At the PBEsol+D3(BJ) level, a free-standing 2D crystal of BiSbS₃ (+1.5% equibiaxial in-plane strain) shows an effective mass of electrons of 0.15 mₑ. According to GGA-PBE, CdAlGaTe₄ (I4̄, tetragonal) (remark: doubtful) has an effective mass of electrons of 0.15 mₑ. At the GGA-PBE level, a sheet of SnSe (-1% biaxial strain in its plane) shows an effective mass of electrons of 0.12 mₑ. According to GGA-PBE, cubic antiperovskite Na₃OCl has an effective mass of electrons of 0.36 mₑ. According to r²SCAN, ZrSi2O6 (C222) has an effective mass of electrons of 0.60 mₑ. At the r²SCAN level, Zr₃HfO₈ (Pmmm, orthorhombic) shows an effective mass of electrons of 0.89 mₑ. According to PBE+D3(BJ)+U, MgCdZn₂S₄ (P3m1, trigonal) (+1.5% uniaxial deformation along [112̄0], cell otherwise fixed) has an effective mass of electrons of 0.20 mₑ. According to GGA-PBEsol, BaSrZr₂O₆ (P4/mmm, tetragonal) ((001) biaxial strain, ε∥ = +1.5%, ε⊥ = 0) has an effective mass of electrons of 0.50 mₑ. At the optB88-vdW level, Mo2S3Se (P21/m) (+0.5% uniaxial strain along [010]) (remark: doubtful) shows an effective mass of electrons of 0.81 mₑ. According to GGA-PBE, Sr₂HfPbO₆ (Amm2, orthorhombic) has an effective mass of electrons of 0.26 mₑ. According to GGA-PBEsol, a free-standing 2D crystal of Sb₂SeTe₂ (+1% uniaxial strain along the shortest lattice vector) has an effective mass of electrons of 0.10 mₑ. According to GGA-PBE, Au₃TaS₂Te₂ (Cmm2, orthorhombic) (-0.8% biaxial strain parallel to (010)) has an effective mass of electrons of 0.24 mₑ.